DFT results

[r2SCAN+D3(BJ)-ATM] monoclinic Y₃Pt₄Ge₄ (#12), neutral vacancy on the Pt sublattice, 33 atoms per supercell: density of states within about 0.4 eV of the Fermi level = 0.392 states/eV per atom
[HISS] (1 0 0) tetragonal BaSr₃Sb₂O surface (#107), slab thickness = 9.9 Å: electron affinity = 2.0 eV
[HSE06] (1 0 0) orthorhombic Sr₂Ga₃ surface (#43), slab thickness = 15.6 Å: computed band gap = 0.0 eV
[r²SCAN] (1 1 0) orthorhombic TiSnS₄ surface (#74), slab thickness = 5.0 Å: surface energy = 0.3 J/m2
[r2SCAN+rVV10+SOC] (112̄0) trigonal SrLaIr₂Ga₂ surface (#164), slab thickness = 8.6 Å: density of states within about 0.2 eV of the Fermi level = 0.572 states/eV per atom
[PBEsol] CuHgF5 (P-1), neutral Hg vacancy, 28-atom cell: computed gap between filled and empty levels = 0.000 eV
[PBEsol] (1 1 0) tetragonal Nb₅Mo₄Ru surface (#123), slab thickness = 4.5 Å: surface energy = 2.8 J/m2
[HSE06] HfPdCu, (110) film, about 7 Å thick: work function = 4.2 eV
[r2SCAN+D3(BJ)] chalcopyrite MgSiAs₂ (#122), Pt on the Si site, substituted fraction x = 1/16: substitution energy = 1.9 eV
[HSE06] (101̄0) trigonal HfNiAuAl surface (#164), slab thickness = 7.3 Å: density of states within about 0.2 eV of the Fermi level = 0.503 states/eV per atom
[PBEsol+DMFT] triclinic VO₂ (#2): largest lasting moment of a d shell in the paramagnet = 1.894 μB, largest instantaneous moment of a d shell = 2.149 μB
[PBEsol] tetragonal K₂NaSbO₄ (#82): volume = 18 Å³/atom